{"compound": "MgAmSi2O6", "space_group": "C2/c", "method": "DFT-r2SCAN", "CBM effective mass [m_e]": 0.41}
{"compound": "Ca2SiO3Cl2", "space_group": "I4/m, tetragonal", "method": "DFT-r2SCAN", "CBM effective mass [m_e]": 0.50}
{"compound": "SnCuF6", "space_group": "P-1, triclinic", "method": "DFT-r2SCAN", "CBM effective mass [m_e]": 16.00}
{"compound": "C17H15N5O2", "space_group": "P1, triclinic", "method": "r2SCAN+rVV10", "CBM effective mass [m_e]": 6.50}
{"compound": "barium metatitanate", "space_group": "C2/c, monoclinic", "measured": "BaTiO3 (phase not stated): electron mass = 10 m_e (smallest effective mass, slightly oxygen-deficient)", "method": "DFT-r2SCAN", "CBM effective mass [m_e]": 8.60}
{"compound": "lanthanum orthovanadate", "space_group": "P4/nbm, tetragonal", "method": "DFT-r2SCAN", "CBM effective mass [m_e]": 1.40}
{"compound": "AuPCl4", "space_group": "P21/c, monoclinic", "method": "r2SCAN+rVV10", "CBM effective mass [m_e]": 1.10}
{"compound": "Rb2TcBrCl5", "space_group": "I4mm", "method": "r2SCAN+rVV10", "CBM effective mass [m_e]": 2.60}